First-principles data

crystal, space group, theory, m_e* [m_0]
half-Heusler ScPtSb, F-43m, "r2SCAN, without spin-orbit coupling, over all directions", 1.08